Computed values

When RbCdSnBr5 (C2/c, #15) is calculated with r²SCAN+rVV10, the n(Sn 5p) per atom summed over filled states is 1.4, the n(Br 4p) per atom summed over filled states is 5.5 and the Br 4p-band center vs. VBM (occupied states) is -2.46 eV.
When Li5TaO5 (C2/m, #12) is calculated with r2SCAN, the n(Ta 5d) per atom summed over filled states is 2.4, the Ta 5d-band center vs. VBM (occupied states) is -3.52 eV, the n(O 2p) per atom summed over filled states is 5.2 and the O 2p-band center vs. VBM (occupied states) is -1.86 eV.
We ran r2SCAN on FeCo2AuN (P4/mmm, #123) and found that its n(N 2p) per atom summed over filled states is 4.4 and its centroid of the occupied N 2p PDOS (EF = 0) is -6.62 eV.
When La2Pd6Ga (P-3m1) is calculated with r2SCAN, the n(Ga 4s) per atom summed over filled states is 1.2, the centroid of the occupied Ga 4s PDOS (EF = 0) is -7.12 eV, the n(Ga 4p) per atom summed over filled states is 2.0 and the centroid of the occupied Ga 4p PDOS (EF = 0) is -3.57 eV.
When La2GaAl7 (P4mm) is calculated with r2SCAN, the n(La 5d) per atom summed over filled states is 2.2, the centroid of the occupied La 5d PDOS (EF = 0) is -2.45 eV, the n(La 4f) per atom summed over filled states is 0.2, the centroid of the occupied La 4f PDOS (EF = 0) is -1.33 eV, the n(Ga 4s) per atom summed over filled states is 1.0 and the centroid of the occupied Ga 4s PDOS (EF = 0) is -7.17 eV.
We ran r²SCAN+rVV10 on C14H28CdN2O12S2 (P-1, #2) and found that its n(C 2p) per atom summed over filled states is 2.9, its C 2p-band center vs. VBM (occupied states) is -4.13 eV, its n(O 2p) per atom summed over filled states is 5.0, its O 2p-band center vs. VBM (occupied states) is -3.63 eV, its n(S 3p) per atom summed over filled states is 1.2 and its S 3p-band center vs. VBM (occupied states) is -6.48 eV.
We ran r2SCAN on HfZr2NiCu2In3 (Amm2, #38) and found that its n(Cu 3d) per atom summed over filled states is 9.6, its centroid of the occupied Cu 3d PDOS (EF = 0) is -3.41 eV, its n(In 5s) per atom summed over filled states is 1.1, its centroid of the occupied In 5s PDOS (EF = 0) is -6.38 eV, its n(In 5p) per atom summed over filled states is 2.6 and its centroid of the occupied In 5p PDOS (EF = 0) is -2.96 eV.
When ZrFeRh4Zn2 (P4/mmm) is calculated with r2SCAN, the n(Zr 4d) per atom summed over filled states is 3.0, the centroid of the occupied Zr 4d PDOS (EF = 0) is -3.00 eV, the n(Fe 3d) per atom summed over filled states is 6.4, the centroid of the occupied Fe 3d PDOS (EF = 0) is -3.67 eV, the n(Rh 4d) per atom summed over filled states is 8.5 and the centroid of the occupied Rh 4d PDOS (EF = 0) is -2.53 eV.